{"formula": "decomposition of adsorbed Ti(NH₂)F₂ to adsorbed TiF₂ and adsorbed NH₂ on N/Ti-terminated TiN(100)", "xc": "rev-vdW-DF2", "transition-state Ti–N bond length for the bond being broken [Å]": 2.96, "ν‡ (magnitude of the imaginary frequency, fixed slab) [cm⁻¹]": 246, "net atomic Bader charges summed over the adsorbate in the transition state [e]": -0.64, "zero-point vibrational energy correction to the forward reaction barrier [eV]": -0.02}